DFT results

[r²SCAN] TiZrPSe2 (space group P2/m, no. 10) (remark: doubtful: it includes the strain energy of another functional's geometry): enthalpy of formation = -1.40 eV atom⁻¹
[r²SCAN] NbBiPb2O6 (space group C2/m, no. 12): enthalpy of formation = -1.81 eV atom⁻¹